DFT results

Formula, Space group, System, Method, Remark, Result
Au2TaTi5, "P-4m2, No. 115", -, r2SCAN, -, density of states N(E) averaged over approximately EF ± 0.2 eV 0.717 states/eV per atom
Pt4SiGe3, "Pmm2, No. 25", -, SevenNet-l3i5 (machine-learned potential), doubtful: it relaxed to a cell whose proportions differ from the given one's by over 8%; without LO-TO splitting, highest Γ-point phonon frequency 270 cm-1
CdGeBi2, "I-42d, No. 122", -, r2SCAN+SOC, -, average volume per atom 35 Å3/atom
LiGeP, P3m1, -, QSGW, -, theoretical minimum direct band gap 2.577 eV
RbRhSe2, R3m, -, PET-MAD-S 1.6+D3(BJ) (machine-learned potential), -, Hill shear modulus 31.60 GPa; Hill-averaged Young's modulus 80.67 GPa; second-order elastic constant C11 109.6 GPa; second-order elastic constant C12 43.04 GPa; second-order elastic constant C13 37.67 GPa; second-order elastic constant C33 88.84 GPa
Zn6CoSr, "P4/mmm, No. 123", -, r2SCAN+rVV10, -, average volume per atom 18 Å3/atom
GaIn2P2Sb, "I-4m2, No. 119", -, PET-OMat-S (machine-learned potential), -, formation energy per atom -0.2 eV per atom
GeGaSbSe, "P3m1, No. 156", -, r2SCAN+D3(BJ), -, min. optical phonon freq. at Γ (imag. as negative) 52.27 cm-1
C11b AlCr2, -, +1% uniaxial deformation along [100], SCAN, -, density of states N(E) averaged over approximately EF ± 0.2 eV 0.729 states/eV per atom; mean carrier speed at the Fermi energy 3.214 10⁵ m/s; E_strain 1.326 meV per atom; uniaxial normal stress (compression negative) 3.080 GPa
Sr2As2O2Te2Se, "C2/m, No. 12", -, r2SCAN, doubtful, average high-frequency dielectric constant 13.92; long-wavelength index of refraction (isotropic average) 3.731
Zn3CdMgS5, "R3m, No. 160", -, BEEF-vdW, -, theoretical band gap Eg 1.8 eV
ReTiSeTe3, "P3m1, No. 156", at the lattice parameters of TiZrSeTe3, HSE06, -, theoretical band gap Eg 0.0 eV
Ga2NP, "P3m1, No. 156", -, HSE06, -, theoretical band gap Eg 0.0 eV
As4Se7, P-1, -, rev-vdW-DF2, -, density of states N(E) averaged over approximately EF ± 0.4 eV 0.293 states/eV per atom
La3Se2SF3, "R32, No. 155", at the lattice parameters of Y3Se2SF3, optB86b-vdW, -, theoretical minimum direct band gap 1.068 eV
Ga2AuTi, "P4/mmm, No. 123", -, HSE06, without LO-TO splitting, highest Γ-point phonon frequency 253 cm-1